When Rb₂CdGeSe₄ (I4̄) is calculated with LDA, the ΔEf is -0.8 eV per atom.

When Sb₂S₃ (R3̄c) is calculated with r2SCAN, the ΔEf is -0.2 eV per atom. Measurements on Sb2S3 (amorphous, orange) find a formation enthalpy of -36 kcal/mol, or -0.312 eV/atom (298 K).

We ran HSE06+D3(BJ) on HfZrSe₂Te₂ (P3̄m1) (remark: doubtful: it includes the strain energy of another functional's geometry) and found that its ΔEf is -1.2 eV per atom.

We ran N12 on Pd₄Ag₃Al (I4/mmm) and found that its ΔEf is -0.3 eV per atom.

We ran PBEsol on RbLiH₂Br₂Cl₂ (P1) (remark: doubtful: it relaxed to a cell whose proportions differ from the given one's by over 8%) and found that its ΔEf is -1.2 eV per atom.

When La₂Pt₂Pd₂P₃ (I4̄m2) is calculated with HSE06, the ΔEf is -1.4 eV per atom.

When MnAu2Ga (Pmmm) is calculated with MACE-MPA-0 (machine-learned potential) (remark: doubtful: it relaxed to a cell whose proportions differ from the given one's by over 8%), the ΔEf is -0.1 eV per atom.

We ran MACE-MPA-0 (machine-learned potential) on MnFe₄Pt₂Ni (P2/m) (P2/m order) and found that its ΔEf is -0.1 eV per atom.

We ran PBEsol on Ge5Si3 (P-4m2) and found that its ΔEf is 0.0 eV per atom.

We ran vdW-DF-cx on MgRhSi₂ (P2₁/m) (remark: doubtful: it includes the strain energy of another functional's geometry) and found that its ΔEf is -0.5 eV per atom.

When Pb₂CoSbO₆ (Fm3̄m) is calculated with r2SCAN, the ΔEf is -1.3 eV per atom.

When GeHf4S7Se3 (P3m1) is calculated with PET-OMAD-S (machine-learned potential) (remark: doubtful: it includes the strain energy of another functional's geometry), the ΔEf is -1.3 eV per atom.

We ran r2SCAN on Pd₂AuSn (P4/mmm) and found that its ΔEf is -0.3 eV per atom.

When Pt₅Si₂ (C2/c) is calculated with PBEsol, the ΔEf is -0.5 eV per atom.

When Fe5Pt3 (C2/m) is calculated with PBEsol, the ΔEf is -0.1 eV per atom.

We ran MACE-MPA-0 (machine-learned potential) on Li₄SrCS (P6̄m2) and found that its ΔEf is -0.1 eV per atom.

We ran rev-vdW-DF2 on Pb₂H₂Cl₄ (P2₁/c) (remark: doubtful: it includes the strain energy of another functional's geometry) and found that its ΔEf is -0.6 eV per atom.

When Cu₂BaNb₂O₇ (I4/mmm) is calculated with TPSS (remark: doubtful: it includes the strain energy of another functional's geometry), the ΔEf is -2.0 eV per atom.

We ran HSE06 on WSn2PtS8 (P2/m) (remark: doubtful: it includes the strain energy of another functional's geometry) and found that its ΔEf is -0.3 eV per atom.

We ran PBEsol on Nb₆FeBi₂ (P6̄2m) and found that its ΔEf is 0.1 eV per atom.

We ran MS0 on SnSSe (Pmn2₁) (remark: doubtful: it includes the strain energy of another functional's geometry) and found that its ΔEf is -0.4 eV per atom.

When CoAl₆Ge₂ (P6̄) is calculated with SCAN (remark: doubtful: it includes the strain energy of another functional's geometry), the ΔEf is -0.1 eV per atom.

When IrCo₃Ni₄Ge₄ (P3m1) is calculated with rMS-RPBEl (remark: doubtful: it includes the strain energy of another functional's geometry), the ΔEf is -0.2 eV per atom.

When YCo₃ (R3̄m) is calculated with r2SCAN, the ΔEf is -0.1 eV per atom.

We ran LDA on Mg₂La₂Sb₂P (I4/mmm) and found that its ΔEf is -0.9 eV per atom.

We ran HSE06+D3(BJ) on Sn₄S₅Se₂Te (P3m1) (remark: doubtful: it includes the strain energy of another functional's geometry) and found that its ΔEf is -0.5 eV per atom.

When Cu₂SnS₃ (Immm) is calculated with SevenNet-l3i5 (machine-learned potential), the ΔEf is -0.2 eV per atom. Experiment gives Cu2SnS3 (phase not stated) a formation enthalpy of -263.79 kJ/mol (298 K, from measured reaction enthalpy plus reference data).

We ran revTPSS on GaB₄P₄Sb (Imm2) (remark: doubtful: it includes the strain energy of another functional's geometry) and found that its ΔEf is -0.1 eV per atom.

When V₂Ir₃Zn (P4/mmm) is calculated with LDA (remark: doubtful: it includes the strain energy of another functional's geometry), the ΔEf is -0.4 eV per atom.

We ran MACE-MPA-0 (machine-learned potential) on Pt₃FePdNi₃ (P4mm) and found that its ΔEf is -0.1 eV per atom.

We ran MS-PBEl on Ga₆N₃P₂As (Pmm2) and found that its ΔEf is -0.1 eV per atom.

We ran MACE-MPA-0 (machine-learned potential) on YCoNiAs₂ (P4/nmm) and found that its ΔEf is -0.8 eV per atom.